rhombohedral LuZrN₂ (space group No. 166) | r2SCAN meta-GGA | volume 12.5 Å³/atom
cubic ZrPtCu₄ (space group No. 216) | r²SCAN+rVV10 | volume 13.3 Å³/atom
orthorhombic Tc₂FeSn₃ (space group No. 65) | r2SCAN meta-GGA | volume 19.9 Å³/atom
Na3LiGa4Se6 (space group C2/m) | r²SCAN+rVV10 | volume 23.2 Å³/atom